Computed values

1. GaIn2N2As (space group P3m1, no. 156), uniaxial strain ∥ [0001]: +2%: PBE+D3 computed electronic band gap 0.00 eV
2. GeSi5N8 (space group Pm, no. 6), (001) in-plane biaxial strain of -1.2%: HSE06@PBE computed electronic band gap 5.57 eV
3. alpha-PbO2-type MgH2, Pbcn before structural optimization: WC computed electronic band gap 3.46 eV
4. GeSiO4 (space group Cmmm, no. 65), [001]–[100] shear strain: +1.12%: PBE+D3(BJ) computed electronic band gap 2.60 eV
5. TaTi3Si2Ge2 (space group Pmmm), +4.5% uniaxial strain along [010]: DFT-PBE computed electronic band gap 0.00 eV
6. MgS (space group P63mc, no. 186): HSE06@PBE computed electronic band gap 4.50 eV
7. AgK5Se3 (space group P-62m, no. 189), (0001) in-plane biaxial strain of -0.75%: HSE06@PBE computed electronic band gap 1.93 eV
8. 1T-SnS2, +2.4% equibiaxial strain in (0001), other strain components zero: GW (G0W0@PBE) computed electronic band gap 1.89 eV; vs experiment: unstrained SnS2 (P-3m1): band gap = 2.2 eV (298 K, direct)